Calculated properties

HSE06 gives As on Si's site near the interface of SiO2 on Si3N4 (1.1 Å into the amorphous SiO2 from interface 2, at a site bonded to 1 N + 3 O, Fermi level at the VBM of amorphous Si3N4, against grey As and Si) (remark: one site in one model; not checked against measurements) a formation energy, charge state +1 of 4.53 eV, a formation energy, charge state 0 of 5.47 eV and a formation energy, charge state -1 of 6.63 eV.

TASK gives substitutional carbon on the silicon site in the vicinity of the polar-face 4H-SiC/SiO₂ interface (0.9 Å into the amorphous SiO2 from interface 2, the C face, (000-1), of 4H-SiC against SiO2, at a site bonded to 1 C + 3 O) (remark: one site in one model; shallow levels aren't counted) an energetically favored charge state across the whole 4H-SiC bandgap of 0.00 e.